Simulation summary

| Compound | Symmetry | Case | Theory | Remark | IP [eV] |
|---|---|---|---|---|---|
| CaNSbSr2 | P4/mmm, no. 123 | (110)-oriented surface, terminated by a half-occupied layer of Sr over CaSbN, from the bulk band edges | r2SCAN+rVV10 | The ionisation energy lies outside the usual range, so it may be wrong | 1.56 |
| half-Heusler BiNiTm | - | (111)-oriented surface, terminated by Bi over Ni, from the bulk band edges | r²SCAN | 4f levels left out | 4.66 |
| RbSbF6 | R-3 | (01-12) surface, ending in F over F, from the bulk band edges | HSE | - | 11.39 |
| AlGa2InO6 | C2/c, no. 15 | (100)-oriented surface, terminated by Ga over O, from the bulk band edges | HSE | - | 8.59 |
| Ag2BaSe4Si | I-42m, no. 121 | (001)-oriented surface, terminated by a half-occupied layer of Ag over 2 Se, from the bulk band edges | HSE | - | 5.03 |
| Tl2PtCl6 (thallium chloroplatinate) | Fm-3m, no. 225 | (331)-oriented surface, terminated by 2 Cl (out of TlCl3) over TlCl (out of TlCl3) and Pt, from the bulk band edges | r2SCAN+rVV10 | - | 7.25 |
| Ag3AlGa2Se6 | I-4, no. 82 | (105)-oriented surface, terminated by Ag over Se, Ag, AlSe, Se, GaSe, Ag, Se, Ag and AlSe, from the bulk band edges | r²SCAN | - | 5.68 |
| antifluorite dirubidium oxide | - | (111)-oriented surface, terminated by Rb over O, from the bulk band edges | r2SCAN+rVV10 | The ionisation energy lies outside the usual range, so it may be wrong | 1.74 |
| La2O2Se (lanthanum oxyselenide) | P-3m1, no. 164 | (0001)-oriented surface, terminated by O over La, from the bulk band edges | HSE | - | 4.87 |
| Sr4SeS3 | C2/m | (101) surface, ending in Sr4SeS3 over Sr4SeS3, from the bulk band edges | r2SCAN+rVV10 | - | 4.78 |
| Ca5P3F | P63/mcm | (0001) surface, ending in half a plane of Ca2F over Ca3P3, from the bulk band edges | HSE | - | 2.20 |
| AgInSTe | I212121, no. 24 | (110)-oriented surface, terminated by S over AgIn, from the bulk band edges | HSE | - | 5.94 |
| BeCu2GeTe4 | I-4, no. 82 | (110)-oriented surface, terminated by CuGeTe2 over CuBeTe2, from the bulk band edges | r2SCAN+rVV10 | - | 5.10 |
| ZrCl4 | P2/c | (110) surface, ending in Cl over Cl, from the bulk band edges | HSE | - | 8.88 |
| cubic magnesium silicide | - | (331)-oriented surface, terminated by Mg over Si, from the bulk band edges | r²SCAN | - | 3.79 |
| P4SiSnZn2 | I-4, no. 82 | (001)-oriented surface, terminated by a half-occupied layer of P over ZnSn, from the bulk band edges | r²SCAN | - | 5.51 |